DFT results

| Formula | Space group | Case | Theory | Remark | Surface energy [J/m2] |
|---|---|---|---|---|---|
| Ba2PdGaO2(001) slab | P4/nmm | - | r2SCAN | - | 0.47 |
| Hf2Re(041) slab | Cmcm | - | r2SCAN | - | 2.27 |
| KB5C(111) slab | P4mm | - | r2SCAN | may be polar | 1.88 |
| Ta3Cr3N(331) slab | Fd-3m | - | r2SCAN | - | 2.86 |
| Cs2Y2Ti3O10 | C2/c | (100) surface | r2SCAN+U+rVV10 | - | 0.17 |
| W6TeBr3Cl7(11-26) slab | R32 | - | r2SCAN+rVV10 | may be polar | 0.37 |
| FeGa(02-21) slab | R-3m | - | r2SCAN | - | 1.60 |
| ordered Hg0.125Cd0.875Te(331) slab | F-43m | - | r2SCAN+rVV10 | - | 0.45 |
| BaLaAlHfO6 | F-43m | (311) surface | r2SCAN | - | 1.36 |
| GdIn12Al3F24(112) slab | Fmmm | - | r2SCAN | perhaps lowered by a distortion | 0.03 |
| ordered GaSb0.5As0.5(110) slab | I-42d | - | r2SCAN+rVV10 | - | 0.75 |
| hexagonal BaTiO3(11-26) slab | P63/mmc | - | r2SCAN | - | 1.23 |
| BaTi3O7 | C2/m | (21-1) surface | r2SCAN | - | 0.87 |
| YPd2Ga | P63/mmc | (20-23) surface | PBEsol | - | 1.47 |
| CrSi2-type WAl2 | P6222 | (10-10) surface | r2SCAN | - | 1.64 |
| RhPd3Bi8(10-11) slab | R-3 | - | r2SCAN+rVV10 | perhaps lowered by a distortion | 0.75 |